Calculated properties

Calculations on gaseous TaO(NH2)2⁺ (cation of: diamidooxotantalum) with ωB97M-V//ωB97X-D3(BJ) yield a spin multiplicity of the lowest electronic state of 1. With ωB97M-V//ωB97X-D3(BJ), we obtain for gaseous WOF2 (name: difluorooxotungsten) a spin multiplicity of the lowest electronic state of 1. With ωB97M-V//PBE0-D3(BJ), we obtain for gaseous SbCl a ground-state spin multiplicity, M = 2S + 1 of 3. Calculations on gaseous TaHF3⁻ (anion of: trifluorohydridotantalum) with ωB97M-V//ωB97X-D3(BJ) yield a spin multiplicity of the lowest electronic state of 1. Calculations on gaseous NiF(acac) (name: (acetylacetonato)fluoronickel) with ωB97M-V//ωB97X-D3(BJ) yield a spin multiplicity of the lowest electronic state of 3. Calculations on gaseous AuMe2⁻ (anion of: dimethylgold) with ωB97M-V//ωB97X-D3(BJ) yield a spin multiplicity of the lowest electronic state of 1. With ωB97M-V//ωB97X-D3(BJ), we obtain for gaseous In(hmds) (name: (bis(trimethylsilyl)amido)indium) a spin multiplicity of the lowest electronic state of 1. With ωB97M-V//ωB97X-D3(BJ), we obtain for gaseous Cu(CH3C(O)CHC(CH2)O)(acac) (acac: acetylacetonate) a spin multiplicity M of the ground electronic state of 3.